Simulation summary

Compound & Space group & Case & Functional & Remark & Result & measured \\
\hline
Cu2CsF3 & Immm, no. 71 & - & HSE06 & - & computed Eg 1.91 eV & - \\
SnPd2Nb & Fm-3m, no. 225 & - & MACE-MPA-0 (machine-learned potential) & without LO-TO splitting & highest Γ-point phonon frequency 160 1/cm & - \\
ordered CrGeS0.5Te1.5 & R3m, no. 160 & - & r2SCAN & without LO-TO splitting & highest Γ-point phonon frequency 205 1/cm & - \\
Ca3GeO5 & P-43m, no. 215 & - & PBEsol & - & computed direct band gap 2.685 eV & - \\
CuSn2ZrN & P4/mmm, no. 123 & - & r2SCAN+SOC & - & formation enthalpy 0.13 eV per atom & - \\
Al4NP2As & P-4m2, no. 115 & - & PBEsol & doubtful & relative permittivity εr (electronic contribution, averaged over directions) 9.366; zero-frequency electronic refractive index (directional average) 3.061 & - \\
ordered Hf0.25Zr0.5Ti0.25O2 & P-42m, no. 111 & - & rev-vdW-DF2 & doubtful: it includes the strain energy of another functional's geometry & formation enthalpy -3.59 eV per atom & - \\
Bi2ZrCa & R-3m, no. 166 & - & PET-OMat-S (machine-learned potential) & - & C44 37.72 GPa; ν_VRH 0.319; polycrystalline P-wave velocity 3.135 km/s; S-wave velocity of the polycrystalline material 1.618 km/s; Debye temperature (elastic) 172.9 K & - \\
ZrHf2S6 & Cm, no. 8 & uniaxial strain ∥ [100]: -1% & r2SCAN0 & - & computed Eg 2.75 eV & - \\
SnAuZr3Hf3 & R3, no. 146 & - & HSE06 & - & volume 21.3 Å3/atom & - \\
InZnMg & P-62m, no. 189 & - & r2SCAN & - & formation enthalpy -0.06 eV per atom & - \\
Cd3Hg3Se2Te4 & C222 & - & r2SCAN & - & largest normal-mode wavenumber at the simulation cell's Brillouin-zone center 170.6 1/cm; mixing energy relative to Hg3SeTe2 and Cd3SeTe2 in the I-4m2 structure 4.502 meV per atom & - \\
Al3PSb2 & Imm2, no. 44 & - & PBEsol & - & computed direct band gap 0.770 eV & - \\
Pt2CuGa & Fmmm & - & r2SCAN+D3(BJ)-ATM & - & volume 13.8 Å3/atom & - \\
Ba2La2S3OCl2 & Pm, no. 6 & - & HSE06 & doubtful & hole effective mass mh* harmonically averaged over directions 3.057 mₑ & - \\
Lu3S2 & R-3m, no. 166 & - & PET-OMat-S (machine-learned potential) & - & lowest q = 0 optical phonon frequency ν_opt (minus sign if imaginary) 73.52 1/cm & - \\
MnNb2Ta & Immm, no. 71 & - & HSE06 & - & density of states within about 0.2 eV of the Fermi energy 0.430 states/eV per atom; Fermi-surface average of vF 6.266 10⁵ m/s & - \\
SrCO3 & Ama2, no. 40 & - & r2SCAN & doubtful & hole effective mass mh* harmonically averaged over directions 3.908 mₑ & - \\
TiHf2S6 & P-3m1, no. 164 & - & LDA & - & lowest q = 0 optical phonon frequency ν_opt (minus sign if imaginary) 23.91 1/cm & - \\
monoclinic As2Se3 & - & (010) in-plane biaxial strain of +1.5% & HSE06+D3(BJ) & - & computed direct band gap 2.297 eV & unstrained As2Se3 (phase not stated): smallest direct gap = 2.0 eV (single crystal, 300 K, optical absorption) \\
Ca2AgIn & Fm-3m & - & HSE12s & - & density of states within about 0.2 eV of the Fermi energy 0.535 states/eV per atom; Fermi-surface average of vF 7.698 10⁵ m/s; Voigt–Reuss–Hill shear modulus 18.49 GPa; aggregate Young's modulus Y (VRH) 47.20 GPa; C11 45.87 GPa; C12 29.81 GPa & - \\
VPtGe & P21/m & +1.5% biaxial strain in the (100) plane & r2SCAN+SOC & - & computed Eg 0.00 eV & - \\
Mo2HfCN2 & I4mm, no. 107 & keeping the HfNb2CN2 lattice & HSE12s+SOC & - & computed Eg 0.00 eV & - \\
AlMg4 & Immm, no. 71 & - & PBEsol & without LO-TO splitting & highest Γ-point phonon frequency 246 1/cm & - \\